{"formula": "α-cristobalite SiO2(101) with single silanols (one OH per surface Si) at 4.9 per nm²", "case": "reaction O-WF5* + AlMe3 → O-WMeF4* + AlMe2F (ligand swap with a co-reactant; following O-H* + WF6 → O-WF5* + HF; the grafted W is bonded to one O of the surface), 1.63 nm² cell", "xc": "transition-state theory on HSE06-D3(BJ)//r²SCAN+rVV10", "remark": "not checked against measurements; a higher saddle may lie on the way; a lower path may exist", "log10 of the rate of crossing the barrier in s⁻¹ (from the gas at 1 Torr, per free site, 200 °C)": -1.4, "log10 of the rate of crossing the barrier in s⁻¹ (from the gas at 1 Torr, per free site, 300 °C)": -1.4, "log10 of the rate of crossing the barrier in s⁻¹ (from the gas at 1 Torr, per free site, 400 °C)": -1.4, "log10 of the rate constant of crossing the barrier in s⁻¹ (from the adsorbed state, 100 °C)": -1.6, "log10 of the rate constant of crossing the barrier in s⁻¹ (from the adsorbed state, 200 °C)": 1.1, "log10 of the rate constant of crossing the barrier in s⁻¹ (from the adsorbed state, 300 °C)": 2.9}